Within DFT-r2SCAN, a Zn atom (bonded to 4 O; to 5 O without the defect; 3.73 Å from the defect) at interstitial H (charge -1; as H on metal; nearest metals Zn at 1.7 Å, In at 1.8 Å, Zn at 2.8 Å, In at 2.8 Å and Ga at 2.9 Å) in amorphous InGaZnO4 (remark: not checked against measurements; a learned potential made the glass; usually not the lowest form at this charge; without the cell's charged background, about 0.2 eV higher per unit of positive charge; with the core hole its sign may differ) is found to have a Zn 1s XPS binding energy shift (initial-state approximation) referenced to the mean of all Zn sites in the defect-free film of 0.02 eV and a Zn 1s binding energy shift without final-state effects, relative to the same atom in the absence of the defect of -0.01 eV.
Within ωB97M-V//ωB97X-D3(BJ), gaseous WO2H⁺ (cation of: hydridodioxotungsten) is found to have a 2S+1 (ground state) of 1.
SiBr4(ads) → SiBr3(ads) + Br(ads) on TiSi(210) (Si termination, b < c < a setting) was studied in harmonic transition-state theory on RPBE//rev-vdW-DF2 (remark: the saddle is mainly another motion than the bond's breaking; the reactant is unbound in this method, so this means little), where its log10 of the rate constant of the forward reaction in s⁻¹ at 200 °C equals 9.5, its log10 of the rate constant of the forward reaction in s⁻¹ at 300 °C equals 10.1 and its log10 of the rate constant of the forward reaction in s⁻¹ at 400 °C equals 10.4.
O2 on clean Cu2O(111) (adsorbed as the whole molecule, 0.81 per square nanometre) was studied in r²SCAN+rVV10, where its shortest O_ads–Cu_surf bond distance equals 1.89 Å and its largest-magnitude change in O-O bond length on adsorption (signed) equals 0.133 Å.
the Nb⁺ + Br⁻ ion-pair channel in gas-phase electron–NbBr collisions was studied in PBE0-D3(BJ)//ωB97X-D3(BJ) (remark: not checked against measurements; an atom's spin-orbit lowering may be too small), where its E_th (thermochemical, 0 K) equals 7.47 eV.
Within LC-ωPBE-D3(BJ)/SMD//B3LYP-D4, the oxidation by CH3COOOH in aqueous solution of the Ge–Si bond in SiGe under native oxide (modeled as a Ge(OSiH3)3-SiH3 cluster) (explicit solvation by 3 extra waters, 1 molar etchant, oxidation in more than one elementary step) (remark: this method missed its lab check; ωB97M-V's barriers for Ge and SiGe are far above those from measured etch rates) is found to have a largest free energy barrier at 25 °C measured from the reactants or any preceding minimum of 89.9 kJ mol⁻¹ and a log10 of the reaction rate per bond in 1/s from the Eyring equation at 25 °C with 1 M etchant of -3.0.
the reactant complex of the gas-phase ligand exchange Co(CH2CHCH2)(CO)3 + AlH3 → CoH(CO)3 + AlH2(CH2CHCH2) (singlet) was studied in r²SCAN-D4//ωB97X-D3(BJ) (remark: not checked against measurements), where its H − H(separated reactants) at 298 K equals -42.5 kJ mol⁻¹.
The reaction O-[C4H12NSi]* + MoO2Br2 → O-MoOBr2(O[C4H12NSi])* at a full inhibitor layer of bis(dimethylamino)dimethylsilane (bound by SiMe2(NMe2)2 + H* → SiC4H12N* + C2H7N; 1.8 per nm²), less one molecule per cell, on a-Al2O3 (7.2 OH/nm²) (1.11 nm² supercell) was studied in r²SCAN+rVV10 (remark: an unconfirmed saddle; one patch of a glass that a learned potential made; other bonds change too; the slab has a lower form), where its Bader charge of the reacting Si atom at the transition state equals 3.08 e and its Bader charge of the reacting Mo atom at the transition state equals 2.48 e.
Sn on Sb's site at the intrinsic stacking fault on (111) in InSb (F-43m) (charge -1, relative to its site in the bulk on the polar fault's lower-energy side) was studied in HSE06 on r²SCAN geometries (VASP) (remark: not checked against measurements; uncertain by about 0.005 eV from the potential step across the fault), where its E_site (hexagonal stacking, 0.5 Å from the fault midplane toward the anion face) equals 0.016 eV, its E_site at d = 3.3 Å from the fault center (cation-face side, hexagonal layer) equals 0.007 eV and its E_site (cubic stacking, 4.3 Å from the fault midplane toward the anion face) equals 0.001 eV.
the gas-phase ion-pair formation e⁻ + CoCl2(OMe2) → CoCl2⁻ + Me2O⁺ + e⁻ was studied in PBE0-D3(BJ)//ωB97X-D3(BJ) (remark: not checked against measurements), where its E_th (thermochemical, 0 K) equals 8.02 eV.
Within rev-vdW-DF2, Ta(CH3)2(NH3)Cl2(ads) → Ta(CH3)2Cl2(ads) + NH3(ads) on ε-TaN(10-11) (N termination) (remark: a stray imaginary mode, so a lower structure may lie near) is found to have a r(Ta···N) of the scissile bond in the transition structure of 3.23 Å, an abs(ν_imag) at the TS, rigid slab of 158 cm⁻¹, a net adsorbate charge at the transition state from Bader analysis of -0.49 e and a zero-point energy contribution to the forward activation barrier of -0.07 eV.
The reaction HexSH → C6H13S* + H* (by C-H scission; HexSH = hexanethiol) on clean Ru(0001) (1.01 nm² supercell) was studied in rev-vdW-DF2//r²SCAN+rVV10 (remark: not checked against measurements), where its reaction energy before product desorption, relative to the separated reactants, with the surface annealed equals -2.19 eV.
D022 Al3Ta (J ∥ [100] on (001), single crystal, diffuse surfaces with p = 0, Strukturbericht D0_22) was studied in r²SCAN + a Boltzmann size-effect model (remark: not checked against measurements; its bulk resistivity comes from a calculation that missed its lab check), where its electrical resistivity as a 5 nm thin film at 295 K equals 57.2 μΩ-cm, its electrical resistivity as a 10 nm thin film at 295 K equals 41.5 μΩ-cm and its electrical resistivity as a 20 nm thin film at 295 K equals 32.8 μΩ-cm.
Within a mean-field microkinetic model on RPBE//rev-vdW-DF2 (worse than guessing on published processes), thermal atomic layer deposition of Mo on Mo(110) from Mo(CO)6 and NH3, with Mo(CO)6 dosed first (doses: 10 Pa for 2 s then 100 Pa for 10 s, with 5 s purges) (remark: this model missed its lab check; the model has no sink for the precursor's carbon, so any that stays limits growth; saturation is unsure, as dense layers rebuild the surface; unlimited, CVD-like growth from an endless supply of gas, with solid C favoured) is found to have a net Mo loading per cycle at T = 100 °C of 280 atoms/nm², a net Mo loading per cycle at T = 200 °C of 23000 atoms/nm², a net Mo loading per cycle at T = 300 °C of 760 atoms/nm² and a net Mo loading per cycle at T = 400 °C of 1000 atoms/nm².
gaseous MgH(NEtMe) (name: (ethylmethylamido)hydridomagnesium) was studied in B2GP-PLYP-D3(BJ)//ωB97X-D3(BJ) (remark: not checked against measurements), where its vertical ionization energy equals 7.44 eV, its adiabatic IP equals 7.17 eV, its EA (adiabatic) equals 0.15 eV and its anion vertical detachment energy equals 0.83 eV.
the fluorine-on-oxygen substitutional defect in amorphous indium-gallium-zinc oxide (In:Ga:Zn molar ratio of 3:1:1) (oxygen position formerly bound to three zinc atoms at 1.96, 2.06 and 2.14 Å and one indium atom at 2.08 Å) was studied in DD-PBE0 (remark: a learned potential made the glass; not checked against measurements; one site in one model; the ion has left its site, so it's more like an interstitial near a neutral vacancy), where its (+/−) charge transition level below the CBM equals -0.51 eV.
Ti_{i} in ZB AsGa (charge-state-specific ground-state geometry) was studied in DFT-HSE06, where its formation energy change ΔE_form at the VBM for defect charge +1 and a -1.5% hydrostatic change in cell volume equals 86 meV, its formation energy change ΔE_form at the VBM for defect charge +1 and a +1.5% hydrostatic change in cell volume equals -81 meV, its formation energy relative to the unstrained crystal at -2% biaxial strain in the (001) plane, most stable orientation, defect charge +1, Fermi energy at the valence band edge equals 219 meV, its formation energy relative to the unstrained crystal at +2% biaxial strain in the (001) plane, most stable orientation, defect charge +1, Fermi energy at the valence band edge equals 19 meV, its formation energy at -1% strain under [110] uniaxial stress relative to the unstrained crystal, charge state +1, energetically most favourable orientation, Fermi level at the valence band maximum equals 91 meV and its formation energy at +1% strain under [110] uniaxial stress relative to the unstrained crystal, charge state +1, energetically most favourable orientation, Fermi level at the valence band maximum equals 2 meV.
Within r²SCAN+rVV10, the reaction SiH3Me → SiH2Me* + H* (opening one of the surface's Si-Si bonds; SiH3Me = methylsilane) on Si(110), with one H on each top Si atom (1.25 nm² cell) (remark: this method missed its lab check on barriers) is found to have a transition-state energy relative to the adsorbed state of 2.56 eV and a TS energy relative to separated reactants of 2.36 eV.
the reaction SiH(SiH3)2⁺(g) → SiH3SiH⁺(g) + SiH3(g) was studied in ωB97M-V//ωB97X-D3(BJ) (remark: not checked against measurements), where its ΔE_diss(0 K) equals 3.45 eV.
normal O site near the interface of an amorphous SiO2 film on amorphous InGaZnO4 (4.2 Å into the amorphous InGaZnO4 from interface 1, total charge +1, reaction: O-H → H on another O, sought towards the channel's middle) was studied in r²SCAN + transition-state theory with a kT/h prefactor (remark: one path at one site in one model; not checked against measurements), where its common logarithm of the zero-point-corrected back-reaction rate in s⁻¹ at 125 °C equals 10.5 and its common logarithm of the zero-point-corrected back-reaction rate in s⁻¹ at 400 °C equals 11.7.
Within spin-polarized r²SCAN+rVV10 on geometries relaxed without spin, a short-circuited SrRuO3/PbTiO3/SrRuO3 (001) capacitor with a tetragonal P4mm film and RuO2-terminated electrodes (t_FE = 9 cation layers, PbO-terminated, cubic perovskite SrRuO3 strained to the FE lattice, sharp interfaces, single domain) (remark: the same calculation in r2SCAN+rVV10 missed its lab check; the film is so thin that its interfaces distort its middle; includes any change in the interface's bonding) is found to have a Φ_n(P away from electrode) − Φ_n(P toward electrode) of 0.54 eV.
V- and N-doped o-HfO2 (Pca2₁), V on 3.12% of cation sites and N on 1.56% of anion sites (zero stress, single Hf31VO63N SQS, homogeneous polarization switching via Pbcm, O ions crossing the cation planes) was studied in DFT-r2SCAN (remark: not checked against measurements), where its activation barrier for ferroelectric switching equals 174.5 meV per formula unit, its total energy change on polarization reversal with the dopant configuration frozen equals 0.1 meV per formula unit and its switched charge density along c divided by two (P_s) equals 71.5 μC/cm².
Within DFT-r2SCAN, an O atom (neighbours Ga at 1.86 Å (which has 5 O), Zn at 1.93 Å (4 O), Zn at 1.95 Å (5 O); 3.22 Å from the defect) at an O vacancy (charge +2; the missing O was bonded to 1 Ga and 3 Zn; nearest metals Ga at 2.5 Å, Zn at 2.6 Å, Zn at 2.7 Å, Zn at 2.8 Å and Ga at 3.6 Å) in amorphous gallium zinc oxide with an atomic Ga:Zn ratio of 1:1 (remark: not checked against measurements; a learned potential made the glass; includes a lasting rearrangement of the glass; without the cell's charged background, about 0.2 eV higher per unit of positive charge; with the core hole its sign may differ) is found to have an O 1s XPS binding energy shift (initial-state approximation) referenced to the mean of all O sites in the defect-free film of -0.94 eV and an O 1s binding energy shift without final-state effects, relative to the same atom in the absence of the defect of -1.28 eV.
grain boundary diffusion of Ga along the Σ5 (210)[001] symmetric tilt grain boundary in fcc Al was studied in DFT-r2SCAN (remark: this method missed its lab check; may depend on the cell's width), where its change in diffusion activation energy from bulk to boundary (direction of lowest activation energy) equals -0.67 eV and its activation energy of the triple product sδD_gb minus that of bulk diffusion (easiest direction) equals -0.95 eV.
the elementary step Mo(NH2)Br* → Mo(HBr)(NH)* on β-Mo2N(001) with Mo/N termination was studied in rev-vdW-DF2 (remark: this method puts whole depositions too far uphill; the program warned about an electronic state), where its ΔE of reaction with adsorbates at infinite separation equals 2.56 eV.
Within r²SCAN-D4//ωB97X-D3(BJ), gaseous SiF2(NH2) (name: amidodifluorosilicon) (remark: not checked against measurements) is found to have a vertical ionization energy of 8.93 eV, an adiabatic IP of 7.68 eV, an EA_vert of 0.70 eV, an EA (adiabatic) of 1.46 eV and an anion vertical detachment energy of 2.30 eV.
Within HISS, the fluorine-on-oxygen substitutional defect in amorphous indium-gallium-zinc oxide (In:Ga:Zn molar ratio of 5:1:6) (O site, first-shell Zn at 1.91, 1.93, 1.94 and 1.98 Å in the undefected cell) (remark: a learned potential made the glass; not checked against measurements; one site in one model) is found to have an O vacancy filling energy relative to ½F2 (q = 0 empty, q = +1 filled, E_F at the CBM, negative if exothermic) of -4.53 eV and an O vacancy filling energy relative to ½F2 (q = +2 empty, q = +1 filled, E_F at the CBM, negative if exothermic) of -5.58 eV.
Within DFT-r2SCAN, hydrogen interstitial (H_i) in a-In-Ga-Zn-O with In:Ga:Zn = 1:3:2 (168-atom supercell, sample 1) (remark: a learned potential made the glass; the activation energy is too high, to judge by measurements) is found to have a long-range migration barrier from the lowest-energy site, charge state +1 of 1.39 eV.
An O atom (bonded to 1 In and 2 Ga at 1.80 to 2.31 Å) in amorphous indium gallium oxide with an atomic In:Ga ratio of 1:2 (undefected host, quenched structure no. 2) was studied in DFT-r2SCAN (remark: such values missed their lab check; a learned potential made the glass; the sign means little, as η is near 1), where its ¹⁷O quadrupolar coupling constant C_Q equals 5.68 MHz and its electric field gradient asymmetry parameter equals 1.
a single gas-phase pair of neutral Xe atoms (lowest-energy state found, separate α and β spatial orbitals) was studied in scalar-relativistic r²SCAN, where its ⟨S²⟩ at 0.35 Å equals 2.00, its ⟨S²⟩ at 0.4 Å equals 2.01, its ⟨S²⟩ at 0.45 Å equals 2.00, its ⟨S²⟩ at 0.5 Å equals 2.00, its ⟨S²⟩ at 0.6 Å equals 3.01 and its ⟨S²⟩ at 0.7 Å equals 0.00.
Within RPBE//PBE0-D3(BJ), the gas-phase reaction SiCl3CH2CHCH2 → CH2CHCH2Cl + SiCl2 (remark: not checked against measurements) is found to have a Δ_rH(298 K) of 253.0 kJ mol⁻¹.
Within DFT-r2SCAN, a regular Si-O bond near the interface of orthorhombic Hf0.5Zr0.5O2(100) on amorphous SiO2 (0.6 Å into the amorphous SiO2 from interface 1, total charge 0, reaction: among the atoms of Si-O + H2O, a step that breaks Hf-O, Hf-O and O-H and forms Hf-O and O-H) (remark: one path at one site in one model; not checked against measurements) is found to have an E_FS − E_IS of 1.48 eV.